Within optB88-vdW//rev-vdW-DF2, the reaction Rh(C2H4)2(Cp)* → Rh(C2H4)2* + (Cp)* on Rh(111) precovered with 5.1 O per nm² (1.57 nm² surface supercell) (remark: the same calculation in rev-vdW-DF2 missed its lab check on clean surfaces' barriers; only an estimate, as no saddle converged) is found to have an activation barrier relative to the adsorbed reactant of 1.03 eV.
Within optB88-vdW//rev-vdW-DF2, the reaction Ni(EtCp)2* → Ni(cyclo[C(CHCH3)CHCHCHCH])(EtCp)* + H* on Al/Ni-terminated NiAl(110) precovered with 21.9 Ni per nm² (1.64 nm² surface supercell) (remark: the same calculation in rev-vdW-DF2 missed its lab check on clean surfaces' barriers; the program warned about an electronic state) is found to have an activation barrier relative to the adsorbed reactant of 0.71 eV and an E_TS − E(gas-phase reactant) of -1.71 eV.
the reaction CH3CH2OH* → CH2CH2OH* + H* on Ru(0001) precovered with 3.1 Me-amd per nm² (1.59 nm² cell, Me-amd: N,N'-dimethylacetamidinate) was studied in r2SCAN+rVV10//rev-vdW-DF2 (remark: the same calculation in rev-vdW-DF2 missed its lab check on clean surfaces' barriers), where its activation barrier relative to the adsorbed reactant equals 0.99 eV, its reverse activation barrier from the separately adsorbed products equals 0.69 eV and its E_TS − E(gas-phase reactant) equals 0.40 eV.
Within RPBE//rev-vdW-DF2, the reaction Co(tmeda)Cl2* → Co(CH3N(CH2)CH2CH2N(CH3)CH3)Cl2* + H* on Si-terminated CoSi2(111) precovered with 6.1 Co per nm² (1.49 nm² cell, tmeda: tetramethylethylenediamine) (remark: an adsorbed state may be short-lived; the barrier may be too high, as the path starts above the reactants' lowest state) is found to have an activation barrier relative to the adsorbed reactant of 1.41 eV.
Within r2SCAN+rVV10//rev-vdW-DF2, CH3O* → HCHO* + H* on θ-CuAl2(101) (Al/Cu-terminated) (remark: the same calculation in rev-vdW-DF2 missed its lab check) is found to have an activation barrier relative to the adsorbed reactant of 1.61 eV.
Within optB88-vdW//rev-vdW-DF2, cleavage of fluorine from surface-bound Al(CH3)F2, with Al(CH3)F and F both staying adsorbed, on Ni2Al3(10-11) terminated by aluminum (remark: the same calculation in rev-vdW-DF2 missed its lab check) is found to have an activation barrier relative to the adsorbed reactant of 0.53 eV and an E_TS − E(gas-phase reactant) of -1.90 eV.
Within rev-vdW-DF2, the reaction Hf(cyclo[CCHCHCHCH])(CH3)2(Cp)* → Hf(CH3)2(Cp)* + cyclo[CCHCHCHCH]* on Si-terminated HfSi(210) (axes b < c < a) (remark: this method missed its lab check; an adsorbate's ring lies on the surface, and has nearly left its metal) is found to have an activation barrier relative to the adsorbed reactant of 0.97 eV.
the reaction Hf(CH3O)(MeCp)(CH3)* → Hf(CH3O)(MeCp)* + CH3* on Hf/N-terminated HfN(100) was studied in RPBE//rev-vdW-DF2 (remark: the saddle has no imaginary mode on a rigid slab), where its activation barrier relative to the adsorbed reactant equals 0.58 eV.
Within optB88-vdW//rev-vdW-DF2, the reaction SiC(CH3)(NCH3)2* → Me-amd* + Si* on Ni/Si-terminated NiSi(010) (axes b < a < c) (Me-amd: N,N'-dimethylacetamidinate) (remark: the same calculation in rev-vdW-DF2 missed its lab check; the surface itself rearranges; a pose that displaces a surface atom is lower) is found to have an activation barrier relative to the adsorbed reactant of 0.27 eV.
Within optB88-vdW//rev-vdW-DF2, dissociation of adsorbed Si3H8 into adsorbed SiH3SiH2SiH2 and adsorbed H on Ni-terminated δ-Ni2Si(100), axes ordered b < a < c, at a CO precoverage of 5.7 nm⁻² (1.05 nm² surface supercell) (remark: the same calculation in rev-vdW-DF2 missed its lab check on clean surfaces' barriers; the layer rearranges into a higher form than its reference, and a lower one may exist; it may split as it lands) is found to have an activation barrier relative to the adsorbed reactant of 0.06 eV.
CH3OH* → CH3* + OH* on PF3/Ir(111) (PF3 precoverage = 2.9 nm⁻²) (1.03 nm² surface supercell) was studied in RPBE//rev-vdW-DF2, where its activation barrier relative to the adsorbed reactant equals 2.15 eV, its reverse activation barrier from the separately adsorbed products equals 2.00 eV, its E_TS − E(gas-phase reactant) equals 2.13 eV and its transition-state energy relative to that on the clean surface, both referenced to the gas phase equals -0.11 eV.
Within RPBE//rev-vdW-DF2, *Mo(NH3)Br3 → *MoBr3 + *NH3 on β-Mo2N(001) (Mo/N-terminated) (remark: the barrier may be far too high, as the path may not begin at the reactant's lowest pose; a reactant or product has no intact minimum; further bonds break past the saddle) is found to have an activation barrier relative to the adsorbed reactant of 0.56 eV.
the reaction CH3CH2CH* → CH3CH2C* + H* on Si/Ti-terminated Ti5Si3(0001) was studied in optB88-vdW//rev-vdW-DF2 (remark: the same calculation in rev-vdW-DF2 missed its lab check; the program warned about an electronic state), where its activation barrier relative to the adsorbed reactant equals 0.50 eV.
Within r2SCAN+rVV10//rev-vdW-DF2, the decomposition of CH3CH(CH3)OH* to CH3CH(CH2)OH* + H* over Mo(110) in the presence of coadsorbed cyclopentadienyl (Cp) at 2.3 nm⁻² (1.75 nm² surface supercell) (remark: the same calculation in rev-vdW-DF2 missed its lab check on clean surfaces' barriers) is found to have an activation barrier relative to the adsorbed reactant of 0.77 eV.
Within r2SCAN+rVV10//rev-vdW-DF2, the reaction Ta(CH3O)5* → Ta(CH3O)4* + CH3O* on N-terminated ε-TaN(10-11) (remark: the same calculation in rev-vdW-DF2 missed its lab check) is found to have an activation barrier relative to the adsorbed reactant of 0.47 eV and an E_TS − E(gas-phase reactant) of -4.70 eV.
the reaction Al(CH3)2BrCl* → Al(CH3)2Cl* + Br* on Al-terminated D023-ZrAl3(110) was studied in optB88-vdW//rev-vdW-DF2 (remark: the same calculation in rev-vdW-DF2 missed its lab check; DFT didn't follow the whole path), where its activation barrier relative to the adsorbed reactant equals 0.48 eV.
Al(N(CH3)2)2(C5H5)_ads → Al(N(CH3)2)(C5H5)_ads + N(CH3)2_ads on the Al-terminated RuAl (100) surface was studied in r2SCAN+rVV10//rev-vdW-DF2 (remark: the same calculation in rev-vdW-DF2 missed its lab check; an adsorbate's ring lies on the surface, and has nearly left its metal), where its activation barrier relative to the adsorbed reactant equals 0.96 eV.
the elementary step CH2OH* → HCHO* + H* on the Al/Cu-terminated η2-CuAl(001) surface, with cell axes ordered b < c < a was studied in rev-vdW-DF2 (remark: this method missed its lab check), where its activation barrier relative to the adsorbed reactant equals 0.63 eV.
the reaction SiHCl3* → SiCl3* + H* on Si-terminated IrSi(011) (axes b < a < c) precovered with 3.8 PF3 per nm² (1.57 nm² surface supercell) was studied in r2SCAN+rVV10//rev-vdW-DF2 (remark: the same calculation in rev-vdW-DF2 missed its lab check on clean surfaces' barriers), where its activation barrier relative to the adsorbed reactant equals 0.22 eV, its E_TS − E(gas-phase reactant) equals -0.17 eV and its transition-state energy relative to that on the clean surface, both referenced to the gas phase equals 0.35 eV.
Within optB88-vdW//rev-vdW-DF2, the reaction SiBr2Cl* → SiBr2* + Cl* on Mo/Si-terminated tetragonal MoSi2(110) (remark: the same calculation in rev-vdW-DF2 missed its lab check; the saddle has no imaginary mode on a rigid slab) is found to have an activation barrier relative to the adsorbed reactant of 0.28 eV.
Within optB88-vdW//rev-vdW-DF2, SiH2Cl2(ads) → SiHCl2(ads) + H(ads) on Mo3Si(110) (Si termination, I precoverage 5.9 nm⁻²) (1.35 nm² surface supercell) (remark: the same calculation in rev-vdW-DF2 missed its lab check on clean surfaces' barriers; an adsorbed state may be short-lived) is found to have an activation barrier relative to the adsorbed reactant of 1.19 eV and a reverse activation barrier from the separately adsorbed products of 0.10 eV.
Within rev-vdW-DF2, the reaction Co(CH2CHCH2)(CO)3* → Co(CH2CHCH2)(CO)2* + CO* on Co/Si-terminated CoSi(100) precovered with 6.4 Cl per nm² (1.56 nm² cell) (remark: this method missed its lab check on clean surfaces' barriers; the surface itself rearranges; the layer rearranges into a higher form than its reference, and a lower one may exist; the barrier may be too high, as the path starts above the reactants' lowest state; the saddle has no imaginary mode on a rigid slab) is found to have an activation barrier relative to the adsorbed reactant of 1.05 eV.
the reaction Sc(Me-amd)Cp2* → Sc(cyclo[CCHCHCHCH])(Me-amd)(Cp)* + H* on Al/Sc-terminated Al3Sc(111) precovered with 2.5 CH3CH(CH2)CH3 per nm² (2.03 nm² cell, Me-amd: N,N'-dimethylacetamidinate) was studied in rev-vdW-DF2 (remark: this method missed its lab check on clean surfaces' barriers), where its activation barrier relative to the adsorbed reactant equals 1.38 eV.
the reaction Ru(Me-amd)2(CO)2* → Ru(Me-amd)2(CO)* + CO* on Ru/Si-terminated CsCl-type RuSi(110) (Me-amd: N,N'-dimethylacetamidinate) was studied in optB88-vdW//rev-vdW-DF2 (remark: the same calculation in rev-vdW-DF2 missed its lab check; the barrier may be too low, as DFT didn't follow the whole path), where its activation barrier relative to the adsorbed reactant equals 0.02 eV and its E_TS − E(gas-phase reactant) equals -1.36 eV.